{"compound": "ilmenite-type CuVO3", "space_group": "R-3", "system": "+1.5% uniaxial strain along [0001]", "method": "r2SCANh", "calculated smallest direct gap [eV]": 1.312}
{"compound": "Ba3Pb2Nb4O15", "space_group": "P3m1", "method": "r²SCAN", "harmonic average of the effective mass of holes over crystal directions [m₀]": 1.842}